formula  symmetry  method  result
MgB  Fmmm, orthorhombic  DFT-r2SCAN  free-carrier plasma frequency 5.40 eV; √⟨v_F²⟩ 8.17 ×10⁵ m/s; ρ_0 × λ 15.2 ×10⁻¹⁶ Ω m²; smallest principal plasma frequency 4.46 eV; largest principal value of ω_p 6.30 eV; figure of merit ρλ along the optimal transport axis 11.9 ×10⁻¹⁶ Ω m²
TaRh₆Be₅  Immm, orthorhombic  DFT-r2SCAN  free-carrier plasma frequency 4.34 eV; √⟨v_F²⟩ 6.10 ×10⁵ m/s; ρ_0 × λ 16.8 ×10⁻¹⁶ Ω m²; smallest principal plasma frequency 3.59 eV; largest principal value of ω_p 5.21 eV; figure of merit ρλ along the optimal transport axis 12.2 ×10⁻¹⁶ Ω m²
Mn₂Ru  P6₃/mmc, hexagonal  DFT-r2SCAN  free-carrier plasma frequency 2.13 eV; √⟨v_F²⟩ 1.66 ×10⁵ m/s; ρ_0 × λ 20.0 ×10⁻¹⁶ Ω m²; smallest principal plasma frequency 1.66 eV; largest principal value of ω_p 2.33 eV; figure of merit ρλ along the optimal transport axis 16.9 ×10⁻¹⁶ Ω m²
ZrVAs  I4/mmm  DFT-r2SCAN  free-carrier plasma frequency 3.46 eV; √⟨v_F²⟩ 3.79 ×10⁵ m/s; ρ_0 × λ 17.1 ×10⁻¹⁶ Ω m²; smallest principal plasma frequency 3.04 eV; largest principal value of ω_p 3.65 eV; figure of merit ρλ along the optimal transport axis 15.3 ×10⁻¹⁶ Ω m²
La2Ni2Ag3  C2/m  DFT-r2SCAN  free-carrier plasma frequency 3.22 eV; √⟨v_F²⟩ 4.16 ×10⁵ m/s; ρ_0 × λ 20.8 ×10⁻¹⁶ Ω m²; smallest principal plasma frequency 2.45 eV; largest principal value of ω_p 3.84 eV; figure of merit ρλ along the optimal transport axis 15.5 ×10⁻¹⁶ Ω m²
TiNiZn3  Pm-3m  DFT-r2SCAN  free-carrier plasma frequency 2.84 eV; √⟨v_F²⟩ 3.27 ×10⁵ m/s; ρ_0 × λ 21.0 ×10⁻¹⁶ Ω m²
V4W2C3As3  C2/c  DFT-r2SCAN  free-carrier plasma frequency 3.94 eV; √⟨v_F²⟩ 3.68 ×10⁵ m/s; ρ_0 × λ 12.4 ×10⁻¹⁶ Ω m²; smallest principal plasma frequency 3.77 eV; largest principal value of ω_p 4.03 eV; figure of merit ρλ along the optimal transport axis 11.3 ×10⁻¹⁶ Ω m²
FeNi₅As  P4/mmm, tetragonal  DFT-r2SCAN  free-carrier plasma frequency 2.27 eV; √⟨v_F²⟩ 2.72 ×10⁵ m/s; ρ_0 × λ 29.5 ×10⁻¹⁶ Ω m²; smallest principal plasma frequency 2.21 eV; largest principal value of ω_p 2.37 eV; figure of merit ρλ along the optimal transport axis 28.8 ×10⁻¹⁶ Ω m²
La3RuPt2Sn3  P-62m  DFT-r2SCAN  free-carrier plasma frequency 2.96 eV; √⟨v_F²⟩ 3.61 ×10⁵ m/s; ρ_0 × λ 22.2 ×10⁻¹⁶ Ω m²; smallest principal plasma frequency 2.88 eV; largest principal value of ω_p 3.13 eV; figure of merit ρλ along the optimal transport axis 19.5 ×10⁻¹⁶ Ω m²
C14 CaAl2  P63/mmc  DFT-r2SCAN  free-carrier plasma frequency 4.68 eV; √⟨v_F²⟩ 6.15 ×10⁵ m/s; ρ_0 × λ 14.6 ×10⁻¹⁶ Ω m²; smallest principal plasma frequency 4.05 eV; largest principal value of ω_p 4.96 eV; figure of merit ρλ along the optimal transport axis 13.5 ×10⁻¹⁶ Ω m²
La₈Rh₃Ir₂  C2/m, monoclinic  DFT-r2SCAN  free-carrier plasma frequency 2.42 eV; √⟨v_F²⟩ 3.12 ×10⁵ m/s; ρ_0 × λ 28.2 ×10⁻¹⁶ Ω m²; smallest principal plasma frequency 2.24 eV; largest principal value of ω_p 2.59 eV; figure of merit ρλ along the optimal transport axis 25.4 ×10⁻¹⁶ Ω m²
Sc₄Rh₂PdCu  R-3m, rhombohedral  DFT-r2SCAN  free-carrier plasma frequency 4.86 eV; √⟨v_F²⟩ 5.24 ×10⁵ m/s; ρ_0 × λ 11.4 ×10⁻¹⁶ Ω m²; smallest principal plasma frequency 4.85 eV; largest principal value of ω_p 4.88 eV; figure of merit ρλ along the optimal transport axis 11.2 ×10⁻¹⁶ Ω m²
Pt₇Ga  Fm-3m, cubic  DFT-r2SCAN  free-carrier plasma frequency 5.28 eV; √⟨v_F²⟩ 3.66 ×10⁵ m/s; ρ_0 × λ 6.88 ×10⁻¹⁶ Ω m²
SrMgAu2Zn2  P-3m1  DFT-r2SCAN  free-carrier plasma frequency 5.97 eV; √⟨v_F²⟩ 8.78 ×10⁵ m/s; ρ_0 × λ 12.9 ×10⁻¹⁶ Ω m²; smallest principal plasma frequency 3.85 eV; largest principal value of ω_p 6.78 eV; figure of merit ρλ along the optimal transport axis 10.3 ×10⁻¹⁶ Ω m²
MgHf4Zr5  P4/mmm  DFT-r2SCAN  free-carrier plasma frequency 4.15 eV; √⟨v_F²⟩ 3.67 ×10⁵ m/s; ρ_0 × λ 11.5 ×10⁻¹⁶ Ω m²; smallest principal plasma frequency 2.81 eV; largest principal value of ω_p 4.68 eV; figure of merit ρλ along the optimal transport axis 8.85 ×10⁻¹⁶ Ω m²
YScAl₆  P-6m2, hexagonal  DFT-r2SCAN  free-carrier plasma frequency 4.58 eV; √⟨v_F²⟩ 6.28 ×10⁵ m/s; ρ_0 × λ 15.7 ×10⁻¹⁶ Ω m²; smallest principal plasma frequency 4.12 eV; largest principal value of ω_p 5.38 eV; figure of merit ρλ along the optimal transport axis 11.8 ×10⁻¹⁶ Ω m²